Computed values

KTlBr<sub>2</sub> in #164 / GW (G0W0@PBE) / theoretical bandgap 5.1 eV
BaSnTi2O6 in P4/mmm / HSEsol / theoretical bandgap 2.4 eV